Calculations on LaNi2In2B in P4/mmm, tetragonal with GGA-PBEsol yield a lowest ω_opt(Γ) (< 0 if imaginary) of -59.84 cm^-1. Calculations on AgIn2 in P63/mmc, hexagonal with GGA-PBEsol yield a formation enthalpy of 0.01 eV per atom. With HISS, we obtain for Nd2Ni2Ga in Immm a theoretical VBM–CBM gap of 0.00 eV. Calculations on SnZr3STe7 in P3m1, trigonal with rVV10 yield an average DOS within approximately ±0.4 eV of the Fermi level of 0.401 states/eV per atom. With PET-OMat-S (machine-learned potential), we obtain for Ga2Al2NSb3 in Cm, monoclinic a bulk modulus B of 57 GPa. With DFT-LDA, we obtain for SnPbCl4 in P-1, triclinic (remark: doubtful: it includes the strain energy of another functional's geometry) a mixing enthalpy with respect to P21/m PbCl2 and P21/m SnCl2 of 2.071 meV per atom. With LAK, we obtain for AlGa2NAs2 in Imm2, orthorhombic (remark: doubtful: it includes the strain energy of another functional's geometry) a formation enthalpy of -0.39 eV per atom. Measurements on CaZrO3 (Pnma) find a formation enthalpy of -1766.9 kJ/mol, or -3.6625 eV/atom (298 K). With DFT-LDA, we obtain for CaZrO3 in R-3, rhombohedral (remark: doubtful: it includes the strain energy of another functional's geometry) a formation enthalpy of -3.78 eV per atom. Calculations on ordered Zn0.5Cd0.25Hg0.25Se in I-42m, tetragonal with GGA-PBEsol yield a theoretical VBM–CBM gap of 0.32 eV. Calculations on V2Ru in P-3m1 (on the lattice of Ta2Ru) with GGA-PBEsol yield a ρ0λ along c of 12.68 10⁻¹⁶ Ω m². With HSE06 hybrid DFT, we obtain for HfZr3C4 in Cmmm a theoretical VBM–CBM gap of 0.00 eV. Calculations on Cs2K2BeAs2 in R-3m, rhombohedral with r2SCAN meta-GGA (remark: without LO-TO splitting) yield an ω_max(Γ) of 790 cm^-1.